Task: estimate the PET-OMAD-S (machine-learned potential) result for Co2LiSbSe4 (I-42m, tetragonal) (-1.5% biaxial strain in the (001) plane, other dimensions held).
Answer: energy relative to the unstrained cell 3.347 meV/atom and mean in-plane stress, positive in tension -1.689 GPa

Task: estimate the GGA-PBEsol result for AgScSe2 (R-3m, rhombohedral).
Answer: formation energy -1.04 eV per atom

Q: What does vdW-DF-C09 give for Ge4NbNi4W3 (Pm, monoclinic)?
A: The calculated band gap is 0.00 eV.

Task: estimate the r2SCAN+rVV10 result for ordered GeS0.5Te1.5 (P-3m1, trigonal) (on the lattice of Hf2STe3).
Answer: density of states within about 0.4 eV of the Fermi level 0.483 states/eV per atom

Task: estimate the B3LYP result for AlKSe2 (I4/mcm, tetragonal) (-1.2% biaxial strain in the (001) plane).
Answer: calculated smallest direct gap 4.446 eV and median energy of the optical transitions 7.470 eV

Q: What does GGA-PBEsol give for CoCuPtTi (Pmmm, orthorhombic) (at 6 GPa)?
A: The volume is 12.4 Å³ per atom.

Task: estimate the EAM (force field) result for Co4Pd3Pt2 (C2/m, monoclinic).
Answer: lowest optical phonon at the zone centre (negative if imaginary) 98.79 cm⁻¹

Task: estimate the GGA-PBEsol result for O4Sn2Ti (P42/mbc, tetragonal) (+3% uniaxial strain along [110], other dimensions held).
Answer: hole mass (harmonic mean over directions) 0.805 m_e, energy relative to the unstrained cell 4.525 meV/atom and uniaxial stress, positive in tension 3.435 GPa

Task: estimate the PBEsol+SOC result for Mg6MnO8 (Fm-3m, cubic) (+1% uniaxial strain along [001], other dimensions held).
Answer: net magnetic moment 0.20 μB per atom

Task: estimate the r²SCAN result for HKP (P1, triclinic) (+1.5% uniaxial strain along [100]) (remark: doubtful: this method may have relaxed the cell to another structure than the given one).
Answer: hole mass (harmonic mean over directions) 2.061 m_e, energy relative to the unstrained cell 0.234 meV/atom and uniaxial stress, positive in tension 0.252 GPa

Task: estimate the vdW-DF2 result for Fe5Ni6Pd (Cmmm, orthorhombic) (remark: doubtful: it includes the strain energy of another functional's geometry).
Answer: formation energy 0.06 eV per atom

Q: What does rVV10 give for C18H18Cl2N2O2 (P-1, triclinic) (-3% biaxial strain in the (010) plane) (remark: doubtful)?
A: The mean electron effective mass is 2.87 electron masses.

Task: estimate the r2SCAN+rVV10 result for CrTl (Fd-3m).
Answer: formation energy 0.49 eV per atom

Q: What does TASK give for Br4CN2S3 (Pna21, orthorhombic) (at 3 GPa)?
A: The hole mass (harmonic mean over directions) is 2.156 m_e.

Q: What does rVV10 give for C5H5NSe3 (P-1, triclinic)?
A: The volume is 13.4 Å³ per atom.

Task: estimate the HSE06 result for AgAlCd2Se4 (Cm, monoclinic) (-3% uniaxial strain along [100]).
Answer: lattice constant a 15.00 Å, lattice constant b 4.217 Å, lattice constant c 7.422 Å, density 5.253 g/cm³, mean distance to the nearest neighbour 2.496 Å and shortest distance from Cd to its first shell of neighbours 2.576 Å